1. reaction TiF4* + AlH2* → AlH2F* + TiF3* on the Al-terminated Al3Ti(110) surface: r²SCAN+rVV10//rev-vdW-DF2 (remark: this method puts whole depositions too far uphill; may include the slab's own magnetism) ΔEr (each adsorbed species calculated separately) 0.35 eV
2. aqueous cleavage of the In-O bond of In(OH)2(H2O)-OGa(OH)2(H2O) (a cluster model of an oxide of In, Ga, Zn or Sn, such as IGZO or ITO) by oxalic acid, with 3 extra explicit water molecules and 1 M etchant, route where the new group first attaches to the metal: r²SCAN-D4/SMD//B3LYP-D4 (remark: this method missed its lab check; the change with temperature is unreliable; the metal has fewer neighbors than in many solids, so may react far more easily than its film; the metal may hold too few waters; ωB97M-V's barriers on metals are below measured ones; forms with a further bridge, which can be much lower, were left out) base-10 logarithm of the per-bond Eyring rate in s⁻¹ at 80 °C and an etchant concentration of 1 mol L⁻¹ 2.4
3. Ni2In-type Zr2Al: rev-vdW-DF2 shortest Al-Zr interatomic distance 2.822 Å, closest Zr–Zr separation 2.947 Å
4. HF-mediated Si–N bond cleavage in the Si(NH2)2F-NHSiH3 cluster model of SiN_x in water, 1 M etchant, 6 more waters treated explicitly, associative channel, distinct from the lowest-lying path found: LC-ωPBE-D3(BJ)/SMD//B3LYP-D4 (remark: this method missed its lab check; ωB97M-V's Si-N barriers are far below those from measured etch rates) free energy of activation ΔG_act (25 °C, max. rise from reactants or any prior minimum) 60.2 kJ/mol
5. a-InGaZnO4 at a low density of 5.24 g/cm³, In atom (neighbours O at 2.00, 2.04, 2.13 and 2.15 Å; nearest metal Ga at 3.07 Å; 5.13 Å from the defect) at an O vacancy (charge +1; the missing O was bonded to 1 In and 2 Zn; nearest metals Zn at 2.1 Å, Zn at 2.2 Å, In at 2.2 Å, Zn at 3.5 Å and In at 5.0 Å): HSE06 on r²SCAN geometries (remark: not checked against measurements; a learned potential made the glass; this method's Ga and In couplings were 30 to 70% too small in two measured radicals; the isotropic part lacks core polarization; this form is never the stable one in HSE06) Fermi contact term for ¹¹⁵In 111 MHz, principal ¹¹⁵In hyperfine coupling constant of least magnitude 110 MHz, ¹¹⁵In hyperfine interaction along the principal axis of second-strongest coupling 111 MHz, principal hyperfine parameter Aii of ¹¹⁵In (largest in magnitude) 112 MHz
6. kotulskite (PdTe) (space group P63/mmc), r2SCAN structure: LAK + Boltzmann transport with a constant mean free path (remark: not checked against measurements) Δρ⊥/ρ0 (orbital, averaged over three axes, Bλ = 100 T·nm) 2.6 %, Δρ⊥/ρ0 (orbital, averaged over three axes, Bλ = 1000 T·nm) 51 %, ordinary (orbital) longitudinal magnetoresistance averaged over three axes at a field–mean-free-path product of 100 T nm 1.5 %, ordinary (orbital) longitudinal magnetoresistance averaged over three axes at a field–mean-free-path product of 1000 T nm 25 %
7. clean, unfunctionalized surface of amorphous Al2O3, aniline adsorbed, 1.11 nm² surface unit cell, gas-phase pressure of 10 Pa: transition-state theory on optB88-vdW//r²SCAN+rVV10 (remark: not checked against measurements; one patch of a glass that a learned potential made) log10(equilibrium coverage) of the molecularly adsorbed species at 250 °C, as a fraction of sites and with reactions neglected 0.0
8. solid Mo(C5H5)(CF3)(CO)3 (CF3 has SMILES F[C-](F)F), molecular crystal, space group P1, 1 formula unit per primitive cell: rev-vdW-DF2 calculated density 2.072 g/cc, Γ-point frequency of the lowest optical branch 37 cm⁻¹
9. Ni adatom on free-standing 1L 1H-MoSe2 with a V_Mo + 3V_Se defect complex of adjacent sites, cut from the upper face, at the saddle point for penetration through the sheet: r²SCAN+rVV10 (remark: the top is a crossing of two electronic states) out-of-plane position relative to the sheet centre plane -0.15 Å, Bader effective charge of Ni, positive for electron loss 0.18 e, Ni magnetic moment (Hirshfeld) 0.30 μB, total magnetization 2 μB, nearest-neighbor Ni–Se distance 2.25 Å, nearest-neighbor Ni–Mo distance 2.78 Å
10. a free-standing (0001) film of 6 cation layers cut from α (corundum, R-3c) Ga2O3, indexed on a 5.0 × 5.0 × 13.4 Å cell, with 2 H2O taken up on each face per 22 Å² cell: r²SCAN+rVV10 (remark: this method missed its lab check) surface formation energy (mean of both faces, relative to the crystal and free H2O at 0 K) -0.3 J/m², mean H2O uptake energy per molecule, relative to the adsorbate-free film (negative if downhill) -1.234 eV
11. monoclinic HfO2 (space group P21/c), Sn on Hf's site next to interstitial N, charge 0, at a 3-fold site of O, C1 symmetry, local vibrational mode: the only one, mainly a stretch of O-N: DFT (r2SCAN) (remark: its lab check passed, but had no case like this) isotopic shift in harmonic frequency on replacing the defect's ¹⁴N with ¹⁵N -19.8 cm⁻¹, Δω_harm (¹⁶O → ¹⁸O at an O site 1.33 Å from the defect N) -32.9 cm⁻¹
12. gas-phase reaction HfCpCl3 + SiH3OSiOSiH3 → Hf(SiCl(OSiH3)2)CpCl2, second reactant: a molecular model of a twofold Si, which is a silylene; surface modeled: silica: ωB97X-D3(BJ) S(products) − S(reactants) at 298 K and 1 bar -187.9 J/(mol K), change in zero-point energy on reaction 5.4 kJ/mol